Computed values

hydroxylated α-cristobalite SiO₂(101) (single silanols, 4.9 OH/nm²), band of the O-H stretch of OH bonded to Hf and Si (one mode per cell) at the reacting site before the step Hf-O-H* + Ti(OMe)4 → Hf-O-Ti(OMe)3* + MeOH (earlier: HfCl4 binds at O-H and loses Cl as HCl, then H2O replaces the grafted group's Cl with OH, releasing HCl (three times)), lateral cell size 1.6 nm² by r²SCAN+rVV10 (remark: not checked against measurements) → infrared intensity (per cell, field normal to the surface) 15 km/mol
(2×1) Si(001) with H termination everywhere else, band of the rock of BH2 bonded to Ge and Si (mixed with the twist of BH2 bonded to Ge and Si; one mode per cell) at the reacting site after the step B2H6(g) → BH3* + BH3(g) (at the two atoms of one dimer (bare Si and bare Ge)), lateral cell size 2.4 nm² by r²SCAN+rVV10 (remark: not checked against measurements; the product may have lower forms) → infrared intensity (per cell, field normal to the surface) 0.0 km/mol
β-Si₃N₄(0001) with NH₂ and NH coverages of 6.0 and 6.0 nm⁻², band of the rock of CH2 bonded to two C (mixed with the rock of CH3 bonded to C; one mode per cell) at the reacting site after the step N-H* + Ru(EtCp)(dmpd) → N-Ru(EtCp)* + Hdmpd (dmpd = 2,4-dimethylpentadienyl), lateral cell size 1.5 nm² by PBEsol (remark: not checked against measurements; the product may have lower forms) → infrared intensity (per cell, field normal to the surface) 2.9 km/mol
hydroxylated (1̄11)-oriented monoclinic HfO₂ surface with 2.3 × 10¹⁴ terminal and 2.3 × 10¹⁴ bridging OH per cm², band of the skeletal bend at C bonded to three C and Ru (2 modes per cell) at the reacting site after the step O-H* + Ru(EtCp)(dmpd) → O-Ru(EtCp)* + Hdmpd (dmpd = 2,4-dimethylpentadienyl), lateral cell size 1.3 nm² by PBEsol (remark: not checked against measurements; the product may have lower forms) → infrared intensity (per cell, field normal to the surface) 4.0 km/mol